At the RPBE at r2SCAN's lattice level, the fluorine self-interstitial complexed with hydrogen in an interstitial position (F_i–H_i) in cubic calcium fluoride (trigonal C_3v center, charge q = 0) shows a d(H···F) from the defect H to the closest acceptor it faces of 1.322 angstrom and a F-H bond distance at the defect site of 1.004 angstrom.